{"formula": "orthorhombic Cs1 Mo1 O7 Tc1 (010) surface", "sg": "Pma2", "xc": "r2SCAN+U+rVV10", "ionization potential [eV]": 7.63}
{"formula": "tetragonal O4 Th1 Ti1 (100) surface", "sg": "I41/amd", "xc": "r²SCAN", "ionization potential [eV]": 7.05}
{"formula": "trigonal lanthanum oxyselenide (La2O2Se)", "sg": "P-3m1", "case": "(01-11) surface", "xc": "r²SCAN", "ionization potential [eV]": 4.67}
{"formula": "monoclinic Cr3 Fe2 O12 (001) surface", "sg": "P21/c", "xc": "r2SCAN+U+rVV10", "ionization potential [eV]": 8.14}